r²SCAN run on a-In-Zn-O (cation ratio In:Zn = 1:3), O atom (bonded to 1 In and 3 Zn; 3.28 Å from the defect) at an O vacancy holding two H (charge 0; as two H on metals; the missing O was bonded to 1 In and 3 Zn; nearest metals Zn at 2.1 Å, Zn at 2.1 Å, Zn at 2.3 Å, In at 2.3 Å and Zn at 3.2 Å) (remark: such values missed their lab check; a learned potential made the glass; the sign means little, as η is near 1) finished: C_Q(¹⁷O) = -1.29 MHz, EFG asymmetry parameter η = 0.90
r²SCAN run on amorphous InGaZnO4 cooled from the melt at 270 K/ps, O atom (bonded to 2 Ga and 2 Zn at 1.84 to 2.04 Å), sample 6, generated by quenching, no defect introduced (remark: such values missed their lab check; a learned potential made the glass) finished: C_Q(¹⁷O) = -3.18 MHz, EFG asymmetry parameter η = 0.47
HSE06 on r2SCAN geometries run on a-In–Ga–Zn–O with cation ratio In:Ga:Zn = 3:2:1, O atom (bonded to 2 In and 1 Ga; 2.91 Å from the defect) at an O vacancy holding one H (charge +1; as H on metal; the missing O was bonded to 2 In, 1 Ga and 1 Zn; nearest metals Ga at 1.9 Å, Zn at 2.5 Å, In at 2.7 Å, In at 3.1 Å and In at 3.6 Å) (remark: such values missed their lab check; a learned potential made the glass) finished: C_Q(¹⁷O) = 5.33 MHz
HSE06 on r2SCAN geometries run on a-Ga-Zn-O (cation ratio Ga:Zn = 1:2), O atom (bonded to 1 Ga and 3 Zn; 2.92 Å from the defect) at an O vacancy (charge 0; the missing O was bonded to 4 Zn; nearest metals Zn at 1.5 Å, Zn at 1.5 Å, Zn at 1.8 Å, Ga at 2.9 Å and Zn at 3.0 Å) (remark: such values missed their lab check; a learned potential made the glass) finished: C_Q(¹⁷O) = 2.73 MHz
LAK on r2SCAN geometries run on In2O3 in the amorphous state, O atom (bonded to 3 In; 2.46 Å from the defect) at interstitial H (charge -1; as a hydroxyl; nearest metals In at 2.6 Å, In at 2.7 Å, In at 2.7 Å, In at 3.2 Å and In at 3.2 Å) (remark: such values missed their lab check; a learned potential made the glass; it may ionize in a larger cell; metals trap two of the electrons, and in HSE06 such forms are almost never as stable as charge +1; includes a lasting rearrangement of the glass) finished: C_Q(¹⁷O) = 2.48 MHz
r²SCAN run on a-In–Ga–Zn–O with cation ratio In:Ga:Zn = 2:2:1, O atom (bonded to 2 Ga and 1 Zn; to 1 In, 2 Ga and 1 Zn without the defect; 3.99 Å from the defect) at interstitial H (charge +1; as a hydroxyl; nearest metals Ga at 2.2 Å, Ga at 2.5 Å, Ga at 2.7 Å, In at 2.8 Å and Ga at 3.3 Å) (remark: such values missed their lab check; a learned potential made the glass) finished: C_Q(¹⁷O) = -4.64 MHz, EFG asymmetry parameter η = 0.84
r²SCAN run on amorphous In-Ga-Zn oxide (In:Ga:Zn = 1:3:2), O atom (bonded to 3 Ga; 2.74 Å from the defect) at an O vacancy holding one H (charge -1; as H on metal; the missing O was bonded to 1 In and 3 Ga; nearest metals Ga at 1.8 Å, Ga at 2.2 Å, In at 2.2 Å, Ga at 2.4 Å and Ga at 3.0 Å) (remark: such values missed their lab check; a learned potential made the glass; metals trap two of the electrons, and in HSE06 such forms are almost never as stable as charge +1; includes a lasting rearrangement of the glass) finished: C_Q(¹⁷O) = 6.06 MHz, EFG asymmetry parameter η = 0.32
HSE06 on r2SCAN geometries run on a-In–Ga–Zn–O with cation ratio In:Ga:Zn = 2:1:2, O atom (bonded to 2 In and 1 Ga at 1.79 to 2.09 Å), sample 4, generated by quenching, no defect introduced (remark: such values missed their lab check; a learned potential made the glass) finished: C_Q(¹⁷O) = 5.44 MHz